{"compound": "wurtzite GaN", "space_group": "P63mc", "system": "Be on Ga's site next to P on N's site, charge 0, spin 1/2, about Cs symmetry, nucleus: Ga with 3 N at 1.92 to 1.94 Å and 1 P at 2.24 Å, 2.24 Å from the atom with the most spin, mean of 2 alike", "method": "r²SCAN on HSE06 geometries", "remark": "the sign means little, as η is near 1", "⁶⁹Ga quadrupole coupling constant [MHz]": -6.26}